Simulation summary

Zn4MgSe5 (I-4) was studied in r²SCAN, where its atomic volume equals 23.4 Å³ per atom.